crystal, symmetry, method, magnetic moment per atom [μB per atom]
CuGeF6, P-1, r²SCAN, 0.0
Sr2NiSbO6, "C2/m, monoclinic", r²SCAN+U, 0.1
Ba3Pu4O12 (barium plutonium oxide), "C2/m, monoclinic", r²SCAN+U, 0.0
TlBaMnBr5 (thallium barium manganese bromide), "C2/c, monoclinic", r²SCAN+U+rVV10, 0.0
intermetallic Fe7Al, "Fm-3m, cubic", r²SCAN, 2.3
RbYPuCl6 (rubidium yttrium plutonium chloride), "P-31c, trigonal", r²SCAN+rVV10, 0.7
Na2CuScF7, Pnma, r²SCAN+U, 0.0
intermetallic V3WMn4, "Pmmm, orthorhombic", r²SCAN, 0.2
Nb2Co2In, P4/mbm, r²SCAN, 0.0
Ba2SrAlO (barium strontium aluminum oxide), "P4/mmm, tetragonal", r²SCAN+rVV10, 0.0
BaMnAlF7 (barium manganese aluminum fluoride), "C2/c, monoclinic", r²SCAN+U, 0.0
C6H4Cl2CuN2S, "P2_1/m, monoclinic", r²SCAN+rVV10, 0.0
intermetallic ZrCoPdAl, "F-43m, cubic", r²SCAN, 0.0
Fr2RbNbF6 (francium rubidium niobium fluoride), "Fm-3m, cubic", r²SCAN, 0.0
KFeP2S7, C2, r²SCAN, 0.0
Ba2Pt3NbO12 (barium platinum niobium oxide), "C2, monoclinic", r²SCAN, 0.2
LiVO2 (lithium vanadium oxide), "C2/m, monoclinic", r²SCAN+U, 0.0
Ba2NpPuO6 (barium neptunium plutonium oxide), "C2/m, monoclinic", r²SCAN+U, 0.0
LaMgIrO6 (lanthanum magnesium iridium oxide), "P312, trigonal", r²SCAN, 0.2
intermetallic Fe2Rh4Pt3, "P-1, triclinic", r²SCAN, 0.0
K2PbUS4 (potassium lead uranium sulfide), "P2/m, monoclinic", r²SCAN+rVV10, 0.0
Eu(NH3)(BH4)2, Pnma, r²SCAN, 0.5
SrMg14VO16, Pmmm, r²SCAN+U, 0.0
Ca2BiFeO6 (calcium bismuth iron oxide), "C2/m, monoclinic", r²SCAN+U, 0.0
AlTa4Te6Se2, "Imm2, orthorhombic", r²SCAN+rVV10, 0.1
AgCd3(CO3)4, "C2, monoclinic", r²SCAN, 0.1
γII-lithium iron silicate, -, r²SCAN+U, 0.0
Sr3Ce2PaN6, C2/m, r²SCAN, 0.1
LiTlNbF6 (lithium thallium niobium fluoride), "P-31c, trigonal", r²SCAN, 0.1
Ca2NpMoO6 (calcium neptunium molybdenum oxide), "P2_1/c, monoclinic", r²SCAN+U, 0.5
intermetallic NbNi5, "F-43m, cubic", r²SCAN, 0.1
intermetallic Y7Co3, "P2_1, monoclinic", r²SCAN, 0.0